First-principles data

Task: estimate the SevenNet-0 (machine-learned potential) result for γ-aluminum hydride (+2% uniaxial strain along [100]).
Answer: energy relative to the unstrained cell 0.671 meV/atom and uniaxial stress, positive in tension 1.103 GPa

Task: estimate the PBEsol result for Al$_{2}$PSb in No. 160 (-2% biaxial strain in the (0001) plane).
Answer: energy relative to the unstrained cell 8.850 meV/atom and mean in-plane stress, positive in tension -2.941 GPa

Q: What does MACE-MPA-0 (machine-learned potential) give for O$_{9}$Pb$_{3}$TiZr$_{2}$ in No. 6 (+0.8% biaxial strain in the (010) plane)?
A: The energy relative to the unstrained cell is 0.885 meV/atom and the mean in-plane stress, positive in tension is 1.171 GPa.

Task: estimate the MACE-MPA-0 (machine-learned potential) result for O$_{8}$Ti$_{3}$W in No. 8 (-2.4% biaxial strain in the (001) plane).
Answer: energy relative to the unstrained cell 8.791 meV/atom and mean in-plane stress, positive in tension -4.761 GPa

Task: estimate the Tersoff (force field) result for GeSi7 in Amm2 (-1% biaxial strain in the (100) plane).
Answer: energy relative to the unstrained cell 2.538 meV/atom and mean in-plane stress, positive in tension -2.026 GPa

Q: What does PET-OMat-S (machine-learned potential) give for Sc2PBr2Cl in Pmmm (+1% biaxial strain in the (010) plane)?
A: The energy relative to the unstrained cell is 2.246 meV/atom and the mean in-plane stress, positive in tension is 1.467 GPa.

Task: estimate the PET-OMAD-S (machine-learned potential) result for molybdenum mononitride in No. 194 (+2% biaxial strain in the (0001) plane).
Answer: energy relative to the unstrained cell 13.84 meV/atom and mean in-plane stress, positive in tension 11.02 GPa

Task: estimate the PBE result for Bi$_{2}$Na$_{2}$S$_{3}$Se in No. 44 (-3.6% uniaxial strain along [010], other dimensions held).
Answer: energy relative to the unstrained cell 14.60 meV/atom and uniaxial stress, positive in tension -5.498 GPa

Q: What does PBEsol give for AsCNaTi$_{2}$ in No. 99 (-2.4% uniaxial strain along [100])?
A: The energy relative to the unstrained cell is 3.648 meV/atom and the uniaxial stress, positive in tension is -2.463 GPa.

Task: estimate the PET-OMat-S (machine-learned potential) result for CoPdPt$_{2}$Si$_{4}$ in No. 6 (+2% biaxial strain in the (100) plane).
Answer: energy relative to the unstrained cell 8.513 meV/atom and mean in-plane stress, positive in tension 4.750 GPa

Task: estimate the PBEsol result for MgO$_{2}$Zn in No. 156 (+0.5% biaxial strain in the (0001) plane).
Answer: energy relative to the unstrained cell 0.313 meV/atom and mean in-plane stress, positive in tension 0.856 GPa

Task: estimate the PBEsol result for CFKO$_{3}$Sr in No. 187 (+2% biaxial strain in the (0001) plane, other dimensions held).
Answer: energy relative to the unstrained cell 4.848 meV/atom and mean in-plane stress, positive in tension 2.333 GPa

Task: estimate the r2SCAN result for MoO$_{8}$V$_{3}$ in No. 12 (+1.5% biaxial strain in the (001) plane, other dimensions held) (remark: doubtful).
Answer: energy relative to the unstrained cell 7.293 meV/atom

Q: What does LDA give for Sc2InN3 in P-3m1 (-2% uniaxial strain along [0001])?
A: The energy relative to the unstrained cell is 5.310 meV/atom and the uniaxial stress, positive in tension is -7.138 GPa.

Q: What does CHGNet 0.3.0 (machine-learned potential) give for Mg2Cd4ZnHgTe8 in Imm2 (+2% biaxial strain in the (001) plane)?
A: The energy relative to the unstrained cell is 0.955 meV/atom and the mean in-plane stress, positive in tension is 0.224 GPa.

Q: What does SevenNet-0 (machine-learned potential) give for AlIn$_{3}$O$_{6}$ in No. 146 (+1.5% shear strain between [11-20] and [0001])?
A: The energy relative to the unstrained cell is 0.506 meV/atom and the shear stress is 0.899 GPa.